formula  symmetry  functional  ordinary-ray index of refraction at a wavelength of 589 nm  RI at 589 nm (along c)
Cs2NaBi  P63/mmc  r2SCAN+rVV10 shifted to the HSE06 gap  2.73  3.38